DFT results

## Ti_1 on clean AlN(10$\bar{1}$0)
rev-vdW-DF2 results
remark: the same calculation in r2SCAN+rVV10 missed its lab check on metal adatoms; the adatom is metastable, as it's lower once it enters or rearranges the surface
adsorption energy from the free atom (negative if bound): -4.045 eV

## single Ru adatom on diamond(111), with one H on each top C atom
GGA-PBEsol results
remark: the same calculation in r2SCAN+rVV10 missed its lab check on metal adatoms; it has partly or wholly broken a bond of the surface
adsorption energy from the free atom (negative if bound): -1.582 eV

## single Ru adatom on the Cu(111) surface alloy with 25 at.% Bi in the outermost layer
r2SCAN+rVV10 results
remark: this method missed its lab check on metal adatoms; the adatom is metastable, as it's lower once it enters or rearranges the surface; functionals disagree on its spin; the added element's arrangement is assumed
adsorption energy from the free atom (negative if bound): -3.809 eV

## a single O adatom on Co(0001)
r2SCAN+rVV10 results
remark: not checked against measurements
adsorption energy from the free atom (negative if bound): -5.671 eV

## single tungsten adatom on W(110) under a 3% biaxial compressive strain
GGA-PBEsol results
remark: the same calculation in r2SCAN+rVV10 missed its lab check on metal adatoms
adsorption energy from the free atom (negative if bound): -7.467 eV

## single Cu adatom on the Ru(0001) surface alloy with 25 at.% Ag in the outermost layer
r2SCAN+rVV10 results
remark: this method missed its lab check on metal adatoms; the slab's magnetism may be an artefact; the added element's arrangement is assumed
adsorption energy from the free atom (negative if bound): -3.626 eV

## single Cu adatom on 1 ML pseudomorphic Cu/Ir(111)
RPBE results
remark: the same calculation in r2SCAN+rVV10 missed its lab check on metal adatoms; the added element's arrangement is assumed
adsorption energy from the free atom (negative if bound): -2.509 eV

## a single V adatom on monolayer MoS2
GGA-PBEsol results
remark: the same calculation in r2SCAN+rVV10 missed its lab check on metal adatoms
adsorption energy from the free atom (negative if bound): -2.917 eV